Calculated properties

[DFT-r2SCAN] chrysoberyl (beryllium aluminate), (211) surface (remark: may be polar): specific surface energy = 2.29 J/m2
[DFT-HSE06] Cs3TlSc2Te6 [C2/c]: calculated min. direct gap = 1.83 eV, calculated density = 4.25 g/cc, decomposition energy (negative if stable) = 70 meV/atom